DFT results

formula	space group	case	method	remark	result
(100)-oriented europium dicarbide surface	I4/mmm	thickness t = 5.7 Å	GGA-PBEsol	-	electron work function 3.40 eV
(110)-oriented Ga5CuTi4 surface	P4/m	thickness t = 4.4 Å	r2SCAN+SOC	-	DOS within ~0.2 eV of EF 1.097 states/eV per atom
V6IrGa	Pm-3	Li substituting for Ga, 1 in 4	rVV10	doubtful: it includes the strain energy of another functional's geometry	ΔE_sub 2.09 eV
Nb4BSi	P4/mcc	-	GGA-PBEsol	-	DOS within ~0.4 eV of EF 0.502 states/eV per atom
(11-20)-oriented BiMgO3 surface	R-3	thickness t = 5.6 Å	MS0	doubtful: it includes the strain energy of another functional's geometry	surface energy per unit area 0.53 J/m²
Na6H2ClF3	Cm	-	HSEsol	-	mixing enthalpy with respect to P-3m1 Na3HF2 and P-3m1 Na3HCl2 39.64 meV/atom
(100)-oriented NiSr2O3Cl surface	P4/nmm	thickness t = 7.6 Å	GGA-PBEsol	-	electron work function 4.55 eV
Pb3InZr5	P63/mcm	Sc-on-Zr substitution (Sc_Zr) (7-fold site), on 1 of 20 sublattice sites	GGA-PBEsol	-	ΔE_sub -0.19 eV
(110)-oriented AlNaFr2Cl6 surface	Fm-3m	thickness t = 14.6 Å	HSE	-	electron affinity (EA) 2.39 eV
AlBiO3	P4mm	Hg-on-Al substitution (Hg_Al), on 1 of 8 sublattice sites	GAM	doubtful: it includes the strain energy of another functional's geometry	ΔE_sub 7.13 eV
Cd3Mg3S5Se	Pm	neutral Mg vacancy (V_Mg) (site 1 of 3), 24-atom simulation cell, with respect to the elemental phases	PET-OMat-S (machine-learned potential)	doubtful: this method may have relaxed the cell to another structure than the given one	defect formation energy 4.47 eV
(010)-oriented Ni3CoFe2 surface	Cmmm	thickness t = 10.4 Å	r2SCAN+rVV10	-	net magnetic moment μ 1.61 Bohr magnetons per atom
Pd2ZrLaSb2	-	thin (11-20)-oriented layer, ≈9-Å-thick layer with the outermost La substituted by Gd, indices in the ordered crystal's lattice basis	HSE	-	computed band gap 0.00 eV
NiAs-type AlAs	P63/mmc	V substituting for Al, 1 in 36	GGA-PBEsol	-	spin polarisation of the electronic states near the Fermi level 13.78 %; net magnetic moment of the simulation cell (spin only) 1.383 Bohr magnetons; largest local spin magnetic moment μ_spin 1.550 Bohr magnetons
(001)-oriented Ni4TaP2 surface	P42/mnm	thickness t = 5.2 Å	MACE-MPA-0 (machine-learned potential)	-	surface energy per unit area 1.87 J/m²
CuGaSn3O8	Cm	neutral Sn vacancy (site 2 of 2), 26-atom cell, from the pure elements	GGA-PBEsol	-	defect formation energy 6.60 eV
(10-10)-oriented PdScP surface	P-62m	thickness t = 5.7 Å	GGA-PBEsol	-	electron work function 3.33 eV
ordered K1.5Na0.5AuBi	Pm	Ag-on-Au substitution (Ag_Au), on 1 of 8 sublattice sites	DD-PBE0	-	computed largest Eg near the Fermi energy 1.089 eV; computed energy separation between the highest filled and lowest empty states 1.089 eV
MoSnS3Se	C2/m	-	rVV10	-	atomic volume 22.3 Å³ per atom
Hf2N2Se	P63/mmc	-	GGA-PBEsol	-	formation energy from the elements -1.74 eV/atom
strontium metasilicate	Pm-3m	Mg-on-Sr substitution (Mg_Sr), on 1 of 8 sublattice sites	r²SCAN	-	a-axis length 3.642 Å; mean dopant–neighbour distance over the 12 closest atoms 2.546 Å; relative change in volume per atom -1.310 %
(100)-oriented AgNaN2O4 surface	Fdd2	thickness t = 7.7 Å	r²SCAN	-	E_vac − E_VBM 5.79 eV
Mg3V2O8	R-3m	-	HSE06+BSE	-	lowest direct exciton binding energy 1.608 eV; first bright exciton energy EX 3.504 eV; real part of the complex refractive index at 589 nm with excitonic effects 2.086
Cs2NaScH6	-	(110) film, about 9 Å thick, with Br for the outermost H	GGA-PBEsol	-	vertical height h between the lowest and highest atoms 10.48 Å; substituent–host NN distance in the slab 2.506 Å